Simulation summary

Crystal, Symmetry, Functional, Cell volume per atom [Å³ per atom]
GaAl2N3, Cm, hybrid DFT (HSE06), 10.7